InNaGe2O6 [#15] was studied in r2SCAN meta-GGA, where its Ge 4p electron count per atom (filled states) equals 1.0, its DOS-weighted average of E − E_VBM over occupied Ge 4p states equals -3.82 eV, its O 2p electron count per atom (filled states) equals 5.0 and its DOS-weighted average of E − E_VBM over occupied O 2p states equals -2.04 eV.

PaTl3Sb3S8 [#166] was studied in r²SCAN+rVV10, where its Tl 6s electron count per atom (filled states) equals 1.9, its centre of gravity of the occupied Tl 6s states with respect to the Fermi energy equals -5.68 eV, its Tl 6p electron count per atom (filled states) equals 0.9, its Pa 6d electron count per atom (filled states) equals 2.5, its Pa 5f electron count per atom (filled states) equals 1.8 and its centre of gravity of the occupied Pa 5f states with respect to the Fermi energy equals -1.42 eV.

BaTlAsS4 [#11] was studied in r²SCAN+rVV10, where its Tl 6s electron count per atom (filled states) equals 1.9, its DOS-weighted average of E − E_VBM over occupied Tl 6s states equals -3.58 eV, its Tl 6p electron count per atom (filled states) equals 0.9, its Ba 5p electron count per atom (filled states) equals 6.0, its DOS-weighted average of E − E_VBM over occupied Ba 5p states equals -11.78 eV and its As 4s electron count per atom (filled states) equals 1.4.

Within r²SCAN+rVV10, Tl3FrBr8 [#164] is found to have a Tl 6s electron count per atom (filled states) of 1.4, a DOS-weighted average of E − E_VBM over occupied Tl 6s states of -4.49 eV, a Tl 6p electron count per atom (filled states) of 1.2, a Br 4p electron count per atom (filled states) of 5.4 and a DOS-weighted average of E − E_VBM over occupied Br 4p states of -0.93 eV.

CuHfGe [#194] was studied in r2SCAN meta-GGA, where its Hf 5d electron count per atom (filled states) equals 3.3, its centre of gravity of the occupied Hf 5d states with respect to the Fermi energy equals -2.80 eV, its Cu 3d electron count per atom (filled states) equals 9.7, its centre of gravity of the occupied Cu 3d states with respect to the Fermi energy equals -3.92 eV, its Ge 4s electron count per atom (filled states) equals 1.3 and its centre of gravity of the occupied Ge 4s states with respect to the Fermi energy equals -9.87 eV.

Within r2SCAN meta-GGA, IrIn2O6 [#136] is found to have an In 5s electron count per atom (filled states) of 0.5, a DOS-weighted average of E − E_VBM over occupied In 5s states of -5.38 eV, an In 5p electron count per atom (filled states) of 0.7, a DOS-weighted average of E − E_VBM over occupied In 5p states of -3.99 eV, an Ir 5d electron count per atom (filled states) of 6.1 and a DOS-weighted average of E − E_VBM over occupied Ir 5d states of -4.62 eV.

Within r2SCAN meta-GGA, Ac2CN3I [#65] is found to have an Ac 6d electron count per atom (filled states) of 1.4, a DOS-weighted average of E − E_VBM over occupied Ac 6d states of -2.87 eV, an Ac 5f electron count per atom (filled states) of 0.4, a DOS-weighted average of E − E_VBM over occupied Ac 5f states of -2.54 eV, a C 2p electron count per atom (filled states) of 1.9 and a DOS-weighted average of E − E_VBM over occupied C 2p states of -5.70 eV.

Within r²SCAN+U, HgCuBa2TlO5 [#107] is found to have a Tl 6s electron count per atom (filled states) of 1.5, a centre of gravity of the occupied Tl 6s states with respect to the Fermi energy of -4.33 eV, a Tl 6p electron count per atom (filled states) of 1.0, a centre of gravity of the occupied Tl 6p states with respect to the Fermi energy of -3.00 eV, a Ba 5p electron count per atom (filled states) of 5.9 and a centre of gravity of the occupied Ba 5p states with respect to the Fermi energy of -11.02 eV.

RuPuSrO6 [#163] was studied in r²SCAN+U, where its Pu 6d electron count per atom (filled states) equals 1.5, its DOS-weighted average of E − E_VBM over occupied Pu 6d states equals -3.77 eV, its Pu 5f electron count per atom (filled states) equals 4.7, its DOS-weighted average of E − E_VBM over occupied Pu 5f states equals -1.80 eV, its Ru 4d electron count per atom (filled states) equals 5.5 and its DOS-weighted average of E − E_VBM over occupied Ru 4d states equals -4.16 eV.

Within r2SCAN meta-GGA, Ba2Pd4AgSn3 [P-4m2] is found to have a Sn 5s electron count per atom (filled states) of 1.6, a centre of gravity of the occupied Sn 5s states with respect to the Fermi energy of -7.39 eV, a Sn 5p electron count per atom (filled states) of 3.0 and a centre of gravity of the occupied Sn 5p states with respect to the Fermi energy of -2.52 eV.

Within r²SCAN+rVV10, PaO2Cl [#63] is found to have a Pa 6d electron count per atom (filled states) of 1.5, a DOS-weighted average of E − E_VBM over occupied Pa 6d states of -3.26 eV, a Pa 5f electron count per atom (filled states) of 1.5, a DOS-weighted average of E − E_VBM over occupied Pa 5f states of -2.02 eV, an O 2p electron count per atom (filled states) of 4.5 and a DOS-weighted average of E − E_VBM over occupied O 2p states of -2.48 eV.

Within r2SCAN meta-GGA, AgPd6Fe2 [#12] is found to have a Fe 3d electron count per atom (filled states) of 6.4, a centre of gravity of the occupied Fe 3d states with respect to the Fermi energy of -3.73 eV, a Pd 4d electron count per atom (filled states) of 9.4, a centre of gravity of the occupied Pd 4d states with respect to the Fermi energy of -2.77 eV, an Ag 4d electron count per atom (filled states) of 9.8 and a centre of gravity of the occupied Ag 4d states with respect to the Fermi energy of -4.43 eV.

Within r2SCAN meta-GGA, DyFe6Sn6 [Cmcm] is found to have a Sn 5p electron count per atom (filled states) of 2.9 and a centre of gravity of the occupied Sn 5p states with respect to the Fermi energy of -3.84 eV.

Sc2Te3 [P-1] was studied in r²SCAN+rVV10, where its Sc 3d electron count per atom (filled states) equals 1.7, its DOS-weighted average of E − E_VBM over occupied Sc 3d states equals -2.56 eV, its Te 5s electron count per atom (filled states) equals 1.8, its DOS-weighted average of E − E_VBM over occupied Te 5s states equals -11.03 eV, its Te 5p electron count per atom (filled states) equals 4.6 and its DOS-weighted average of E − E_VBM over occupied Te 5p states equals -2.61 eV.

Within r2SCAN meta-GGA, La2PdAu3 [Pmm2] is found to have an Au 5d electron count per atom (filled states) of 9.6 and a centre of gravity of the occupied Au 5d states with respect to the Fermi energy of -4.78 eV.

Within r2SCAN meta-GGA, RhNiMgSc [#99] is found to have a Sc 3d electron count per atom (filled states) of 1.9, a centre of gravity of the occupied Sc 3d states with respect to the Fermi energy of -2.34 eV, a Ni 3d electron count per atom (filled states) of 9.0, a centre of gravity of the occupied Ni 3d states with respect to the Fermi energy of -1.80 eV, a Rh 4d electron count per atom (filled states) of 8.6 and a centre of gravity of the occupied Rh 4d states with respect to the Fermi energy of -2.57 eV.

Within r2SCAN meta-GGA, Al4Fe5Nb [#123] is found to have a Nb 4d electron count per atom (filled states) of 4.3, a centre of gravity of the occupied Nb 4d states with respect to the Fermi energy of -2.77 eV, a Fe 3d electron count per atom (filled states) of 6.9, a centre of gravity of the occupied Fe 3d states with respect to the Fermi energy of -2.29 eV, an Al 3p electron count per atom (filled states) of 2.4 and a centre of gravity of the occupied Al 3p states with respect to the Fermi energy of -4.03 eV.

Within r2SCAN meta-GGA, Th2(BO4)(PO4) [P21/c] is found to have a Th 6d electron count per atom (filled states) of 1.3, a DOS-weighted average of E − E_VBM over occupied Th 6d states of -3.42 eV, a Th 5f electron count per atom (filled states) of 0.6, a DOS-weighted average of E − E_VBM over occupied Th 5f states of -2.13 eV, a B 2p electron count per atom (filled states) of 0.9 and a DOS-weighted average of E − E_VBM over occupied B 2p states of -4.52 eV.

CoThC2 [#38] was studied in r2SCAN meta-GGA, where its C 2p electron count per atom (filled states) equals 3.1 and its centre of gravity of the occupied C 2p states with respect to the Fermi energy equals -5.18 eV.

Within r2SCAN meta-GGA, Ga2Ni2Mn [#164] is found to have a Ga 4p electron count per atom (filled states) of 2.4 and a centre of gravity of the occupied Ga 4p states with respect to the Fermi energy of -3.63 eV.

GaIn6Mg5 [#71] was studied in r2SCAN meta-GGA, where its Ga 4p electron count per atom (filled states) equals 2.1 and its centre of gravity of the occupied Ga 4p states with respect to the Fermi energy equals -3.47 eV.

Within r2SCAN meta-GGA, Ti4V4Mo3 [C2/m] is found to have a Ti 3d electron count per atom (filled states) of 2.9, a centre of gravity of the occupied Ti 3d states with respect to the Fermi energy of -1.51 eV, a V 3d electron count per atom (filled states) of 3.9, a centre of gravity of the occupied V 3d states with respect to the Fermi energy of -1.48 eV, a Mo 4d electron count per atom (filled states) of 5.5 and a centre of gravity of the occupied Mo 4d states with respect to the Fermi energy of -2.10 eV.

Within r2SCAN meta-GGA, Ir2RuCr [#25] is found to have a Cr 3d electron count per atom (filled states) of 5.0, a centre of gravity of the occupied Cr 3d states with respect to the Fermi energy of -2.27 eV, a Ru 4d electron count per atom (filled states) of 7.2, a centre of gravity of the occupied Ru 4d states with respect to the Fermi energy of -3.38 eV, an Ir 5d electron count per atom (filled states) of 7.8 and a centre of gravity of the occupied Ir 5d states with respect to the Fermi energy of -3.76 eV.

Zn2Pt8Sb [#12] was studied in r2SCAN meta-GGA, where its Pt 5d electron count per atom (filled states) equals 9.1, its centre of gravity of the occupied Pt 5d states with respect to the Fermi energy equals -3.25 eV, its Zn 3d electron count per atom (filled states) equals 10, its centre of gravity of the occupied Zn 3d states with respect to the Fermi energy equals -7.24 eV, its Sb 5s electron count per atom (filled states) equals 1.6 and its centre of gravity of the occupied Sb 5s states with respect to the Fermi energy equals -10.60 eV.